First-principles data

| Compound | Symmetry | Method | Remark | Static relative permittivity |
|---|---|---|---|---|
| Zn5In2S8 | I-4m2 | PBEsol | - | 10.0 |
| Cs2Cu2Cl2IBr | Amm2 | r2SCAN | - | 6.5 |
| Zn6S2TeSe3 | P1 | r2SCAN | - | 9.5 |
| CdIn2GeO6 | R3 | PBEsol | doubtful | 14.5 |